| Compound | Symmetry | System | Functional | Remark | Result |
|---|---|---|---|---|---|
| Ni-Cu compound NiCu4 | C2/m, monoclinic | (001) biaxial strain, ε = -1.5% | LAK | - | DOS near EF (about ±0.2 eV) 0.440 states/eV per atom |
| beta-cobalt monoaluminide | - | - | PW91 | - | DOS near EF (about ±0.2 eV) 0.409 states/eV per atom |
| TaNb2P3 | P-3m1 | - | LDA (VWN) | - | DOS near EF (about ±0.2 eV) 0.731 states/eV per atom |
| Pt6GeSi2 | P-62m, hexagonal | - | DFT (PBE) | - | DOS near EF (about ±0.2 eV) 0.207 states/eV per atom |
| HfZrBi2Br2 (hafnium zirconium bismuth bromide) | - | 2D sheet | DFT-LDA | - | DOS near EF (about ±0.2 eV) 0.512 states/eV per atom |
| SnGe3 (tin germanide) | P3m1, trigonal | - | PBEsol+SOC | doubtful | DOS near EF (about ±0.2 eV) 0.088 states/eV per atom |
| SnZrSe2Te2 | - | 2D sheet | DFT-LDA | - | DOS near EF (about ±0.2 eV) 0.245 states/eV per atom |
| CuSnO2 (copper tin oxide) | P4mm, tetragonal | - | rev-vdW-DF2 | doubtful | DOS near EF (about ±0.2 eV) 0.407 states/eV per atom; mean Fermi speed 3.451 10⁵ m/s |
| layered perovskite Sr2MoO4 | I4/mmm | +6.75% shear strain between [001] and [100] | SCAN | - | DOS near EF (about ±0.2 eV) 0.330 states/eV per atom |
| B2 AuZn | - | (001) biaxial strain, ε = +2% | DFT (PBEsol) | - | DOS near EF (about ±0.2 eV) 0.236 states/eV per atom; mean Fermi speed 14.56 10⁵ m/s; mean biaxial stress (tension positive) 0.291 GPa |
| Lu-Y-Os-Au compound LuYOsAu | F-43m, cubic | - | DFT (PBE) | - | DOS near EF (about ±0.2 eV) 0.516 states/eV per atom; mean Fermi speed 6.477 10⁵ m/s |
| WVS2Se2 | P3m1, trigonal | - | DFT-LDA | - | DOS near EF (about ±0.2 eV) 0.535 states/eV per atom; spin polarization near EF -8.75 %; maximum local spin moment 0.248 Bohr magnetons |
| Ru-Fe-Co compound RuFe2Co | P4/mmm, tetragonal | - | DFT (PBEsol) | - | DOS near EF (about ±0.2 eV) 1.343 states/eV per atom; mean Fermi speed 2.415 10⁵ m/s; spin polarization near EF -11.41 %; maximum local spin moment 2.572 Bohr magnetons |
| GaSbP2 | P3m1, trigonal | at the lattice parameters of GaAlP2 | r2SCAN meta-GGA | - | DOS near EF (about ±0.2 eV) 0.401 states/eV per atom |
| WReS3Se | - | sheet | r2SCAN meta-GGA | - | DOS near EF (about ±0.2 eV) 0.450 states/eV per atom |
| Co3Fe | Pm-3m | on the lattice of Pt3Fe | r2SCAN meta-GGA | - | DOS near EF (about ±0.2 eV) 0.926 states/eV per atom; mean Fermi speed 3.353 10⁵ m/s; spin polarization near EF -62.04 %; maximum local spin moment 3.256 Bohr magnetons |
| 4H-copper | P63/mmc, hexagonal | - | AM05 | - | DOS near EF (about ±0.2 eV) 0.304 states/eV per atom; mean Fermi speed 10.43 10⁵ m/s |
| Na-Zn compound NaZn2 | P6/mmm, hexagonal | - | DFT (PBEsol) | - | DOS near EF (about ±0.2 eV) 0.310 states/eV per atom; mean Fermi speed 10.05 10⁵ m/s; polycrystalline shear modulus in the Voigt-Reuss-Hill approximation 22.30 GPa; aggregate Young's modulus Y (VRH) 55.91 GPa; elastic stiffness c11 88.78 GPa; elastic stiffness c12 22.37 GPa |
| double perovskite Ba2CoWO6 | - | (001) biaxial strain, ε = -0.75% | r²SCAN+rVV10 | doubtful: the cells may be in different spin or electronic states, so their differences needn't come from the stated change | DOS near EF (about ±0.2 eV) 0.468 states/eV per atom |
| V2CN | P-3m1, trigonal | ε_[0001] = +2%, uniaxial | DFT (PBEsol) | - | DOS near EF (about ±0.2 eV) 0.881 states/eV per atom; spin polarization near EF -3.05 %; maximum local spin moment 0.071 Bohr magnetons; strain energy Es 6.982 meV/atom; uniaxial stress σ (positive in tension) 12.22 GPa |
| Ta2W3CN4 | P-6m2 | +1% biaxial strain in the (11-20) plane | r2SCAN meta-GGA | - | DOS near EF (about ±0.2 eV) 0.358 states/eV per atom; strain energy Es 5.069 meV/atom; mean biaxial stress (tension positive) 7.726 GPa |
| MnCoB8 | P2/m | +3% biaxial strain in the (001) plane | PW91 | - | DOS near EF (about ±0.2 eV) 0.366 states/eV per atom; spin polarization near EF 2.02 %; maximum local spin moment 0.579 Bohr magnetons |
| Ti-Pd-Au-Zn compound TiPd4AuZn2 | R-3m, rhombohedral | - | DFT (PBEsol) | - | DOS near EF (about ±0.2 eV) 0.604 states/eV per atom |
| Nb-Co-Cu compound Nb6CoCu | Pm-3, cubic | uniaxial [001] strain of +1.6%, laterally clamped | revTPSS | - | DOS near EF (about ±0.2 eV) 0.971 states/eV per atom |